Simulation summary

At the r²SCAN level, the (201) surface of LiCr4N5 in C2/m, #12 shows a surface energy per unit area of 1.4 J/m^2. According to r²SCAN, the (111) surface of Ti3SbN in Pm-3m, #221 (remark: perhaps lowered by a distortion) has a surface energy per unit area of 1.4 J/m^2. At the r²SCAN level, the (001) surface of SrThSc2IrGeN in P4/nmm, #129 shows a surface energy per unit area of 0.4 J/m^2. At the r²SCAN level, the (001) surface of Sm4Re3Al5 in P21/m shows a surface energy per unit area of 1.6 J/m^2. At the r²SCAN+rVV10 level, the (20-21) surface of KXe34Cl in P-6m2, #187 (remark: perhaps lowered by a distortion) shows a surface energy per unit area of 0.1 J/m^2. At the r²SCAN level, the (101) surface of NbGa2Al in I-4m2 shows a surface energy per unit area of 1.7 J/m^2. According to r²SCAN+rVV10, the (001) surface of Ba2PdH4 in P1, #1 has a surface energy per unit area of 0.7 J/m^2. At the r²SCAN+rVV10 level, the (102) surface of defect chalcopyrite mercury thiogallate in I-4, #82 shows a surface energy per unit area of 0.7 J/m^2. According to r²SCAN+rVV10, the (111) surface of Rb2Ba3GaTa3O13 in Cmcm, #63 has a surface energy per unit area of 1.2 J/m^2. According to r²SCAN, the (21-30) surface of tungsten triboride in P-6m2, #187 has a surface energy per unit area of 3.5 J/m^2. At the r²SCAN level, the (211) surface of Pu2C3-type lanthanum sesquicarbide shows a surface energy per unit area of 0.9 J/m^2. At the r²SCAN level, the (011) surface of mariinskite (beryllium chromite) (remark: may be polar) shows a surface energy per unit area of 2.0 J/m^2.